First-principles data

Q: What does DFT (LDA) give for BaSrPdGa [R3m] (at 2 GPa)?
A: The N(E) within ~0.2 eV of E_F is 0.953 states/eV per atom and the avg. Fermi velocity v_F is 3.190 10⁵ m/s.

Task: estimate the r²SCAN+SOC result for Ba2N2H [C2/c].
Answer: N(E) within ~0.2 eV of E_F 0.390 states/eV per atom

Task: estimate the optB86b-vdW result for C2NZr3 [P-3m1].
Answer: N(E) within ~0.2 eV of E_F 0.183 states/eV per atom

Task: estimate the r²SCAN+rVV10 result for Pd2GeSi [Pmc21] (on the lattice of Ni2GeSi).
Answer: N(E) within ~0.2 eV of E_F 0.174 states/eV per atom

Q: What does DFT-HSE06 give for Pb4Pd3Pt [Pm]?
A: The N(E) within ~0.2 eV of E_F is 0.285 states/eV per atom.

Q: What does r²SCAN+SOC give for AuMg3N [Pm-3m]?
A: The N(E) within ~0.2 eV of E_F is 0.245 states/eV per atom.

Q: What does r²SCAN+D3(BJ) give for HfS2SnTe2 [P3m1]?
A: The N(E) within ~0.2 eV of E_F is 0.182 states/eV per atom.

Task: estimate the DFT (LDA) result for B2 iron monosilicide (biaxial ε_∥ = +2%, (110) plane) (remark: doubtful: the average over energy may be far from the value at the Fermi level itself, and can even change the other way).
Answer: N(E) within ~0.2 eV of E_F 0.373 states/eV per atom

Task: estimate the DFT-HSE06 result for AsCMgSc2 [P4/mmm] (with the lattice vectors of MgSc2CSb).
Answer: N(E) within ~0.2 eV of E_F 0.334 states/eV per atom

Task: estimate the PBEsol+SOC result for CdHgMn2Te4 [P3m1] (with the lattice vectors of CdHgZn2Te4).
Answer: N(E) within ~0.2 eV of E_F 0.258 states/eV per atom, maximum local spin moment 4.285 μ_B and largest orbital moment magnitude on any atom 0.026 μ_B

Task: estimate the DFT-PBEsol result for CoLaY [Immm] (-0.8% [100] uniaxial strain).
Answer: N(E) within ~0.2 eV of E_F 0.931 states/eV per atom, E_strained − E_unstrained 0.374 meV/atom and σ (uniaxial, tension positive) -0.637 GPa

Task: estimate the GAM result for AlCu4 [Cmmm].
Answer: N(E) within ~0.2 eV of E_F 0.313 states/eV per atom

Task: estimate the r²SCAN+D3(BJ)-ATM+SOC result for Se4Sn3Te2 [P3m1].
Answer: N(E) within ~0.2 eV of E_F 0.164 states/eV per atom

Task: estimate the DFT-HSE06 result for Mo4AlC2As [P-6m2] (on the lattice of Nb4AlC2As).
Answer: N(E) within ~0.2 eV of E_F 0.536 states/eV per atom

Task: estimate the DFT-PBEsol result for Ti6PdPt [Pm-3] (+2.25% biaxial strain in the (110) plane, other dimensions held).
Answer: N(E) within ~0.2 eV of E_F 1.336 states/eV per atom, E_strained − E_unstrained 16.50 meV/atom and mean biaxial stress (tension positive) 7.119 GPa

Q: What does r²SCAN+D3(BJ) give for Al3RhSn2Ti3 [P-62m] (with the lattice vectors of Sc3RhAl3Sn2)?
A: The N(E) within ~0.2 eV of E_F is 0.600 states/eV per atom, the spin polarisation of the electronic states near the Fermi level is 44.48 % and the maximum local spin moment is 0.808 μ_B.

Q: What does r²SCAN+SOC give for Al2GaMoSc2 [C2/m]?
A: The N(E) within ~0.2 eV of E_F is 0.705 states/eV per atom.

Q: What does r²SCAN+SOC give for MoAs2 (molybdenum diarsenide) [C2/m] (+2.25% shear deformation between [001] and [010])?
A: The N(E) within ~0.2 eV of E_F is 0.323 states/eV per atom.

Task: estimate the DFT-PBEsol result for CuAl [Cmme] (remark: doubtful).
Answer: N(E) within ~0.2 eV of E_F 0.258 states/eV per atom

Q: What does revTPSS give for AuPd2Zn3 [P4/mmm] (biaxial ε_∥ = +0.5%, (001) plane)?
A: The N(E) within ~0.2 eV of E_F is 0.309 states/eV per atom.

Task: estimate the DFT-HSE06 result for CoCu8 [I4/mmm].
Answer: N(E) within ~0.2 eV of E_F 0.246 states/eV per atom, spin polarisation of the electronic states near the Fermi level -4.85 % and maximum local spin moment 2.003 μ_B

Q: What does HISS give for NbRh2Zn [P4/mmm] (with the lattice vectors of MoRh2Zn)?
A: The N(E) within ~0.2 eV of E_F is 0.549 states/eV per atom and the avg. Fermi velocity v_F is 6.998 10⁵ m/s.

Q: What does WC give for Pd (palladium) [R-3m]?
A: The N(E) within ~0.2 eV of E_F is 2.277 states/eV per atom.

Task: estimate the vdW-DF-cx result for Au2MgSn [Fm-3m].
Answer: N(E) within ~0.2 eV of E_F 0.280 states/eV per atom and avg. Fermi velocity v_F 11.33 10⁵ m/s

Q: What does DFT-r2SCAN give for Cu2Sb-type MnGeAl [P4/nmm]?
A: The N(E) within ~0.2 eV of E_F is 0.544 states/eV per atom.

Q: What does DFT-r2SCAN give for AgCa2In [P4/mmm]?
A: The N(E) within ~0.2 eV of E_F is 0.613 states/eV per atom.

Task: estimate the SG4 result for OSn2Zr6 [Fm-3m] (with the lattice vectors of Ti6Sn2O).
Answer: N(E) within ~0.2 eV of E_F 0.994 states/eV per atom

Q: What does DFT-PBEsol give for Ti2AlN [P63/mmc]?
A: The N(E) within ~0.2 eV of E_F is 0.461 states/eV per atom.

Q: What does DFT (LDA) give for CaNPZn [P4/nmm]?
A: The N(E) within ~0.2 eV of E_F is 0.176 states/eV per atom.

Task: estimate the optB88-vdW result for Au3MgMo2 [P4/mmm] (with the lattice vectors of MgMo2Rh3).
Answer: N(E) within ~0.2 eV of E_F 0.697 states/eV per atom

Task: estimate the HISS result for AsNi6Si [P4/mmm] (remark: doubtful: the average over energy may be far from the value at the Fermi level itself, and can even change the other way).
Answer: N(E) within ~0.2 eV of E_F 0.267 states/eV per atom

Task: estimate the DFT-HSE06 result for Cd4Co [I4/m].
Answer: N(E) within ~0.2 eV of E_F 0.251 states/eV per atom